{"compound": "Ag4C2S3O3", "space_group": "Pm, No. 6", "method": "DFT-PBEsol", "highest phonon frequency at q = 0 for the cell used in the calculation [cm-1]": 1582}
{"compound": "Fr2CsScF6", "space_group": "I4/m", "method": "DFT-PBEsol", "highest phonon frequency at q = 0 for the cell used in the calculation [cm-1]": 484.5}
{"compound": "hafnium zirconium chromium nitride HfZrCrN3", "space_group": "C2, No. 5", "method": "PET-OMat-S (machine-learned potential)", "highest phonon frequency at q = 0 for the cell used in the calculation [cm-1]": 590.7}
{"compound": "gallium tantalum oxide GaTaO4", "space_group": "Pnc2, No. 30", "method": "MACE-MPA-0 (machine-learned potential)", "highest phonon frequency at q = 0 for the cell used in the calculation [cm-1]": 827.7}
{"compound": "Nb2CN", "space_group": "Imm2, No. 44", "method": "MACE-MPA-0 (machine-learned potential)", "highest phonon frequency at q = 0 for the cell used in the calculation [cm-1]": 551.9, "NbN–NbC mixing energy (P-6m2 endmembers as reference) [meV/atom]": 56.55}
{"compound": "FePdPt2", "space_group": "P4/mmm", "method": "SevenNet-l3i5 (machine-learned potential)", "highest phonon frequency at q = 0 for the cell used in the calculation [cm-1]": 240.2, "FePt3–FePd3 mixing energy (Pm-3m endmembers as reference) [meV/atom]": -7.871}
{"compound": "silver telluride Ag2Te", "space_group": "P2_12_12_1, No. 19", "method": "SOGGA", "highest phonon frequency at q = 0 for the cell used in the calculation [cm-1]": 174.9}
{"compound": "indium tin bismuth antimonide In2Sn2BiSb", "space_group": "P-4m2, No. 115", "method": "DFT-HSE06", "remark": "doubtful: the cells may differ in a second way, such as a distortion that only some of them made, so their differences needn't come from the stated change", "highest phonon frequency at q = 0 for the cell used in the calculation [cm-1]": 107.8}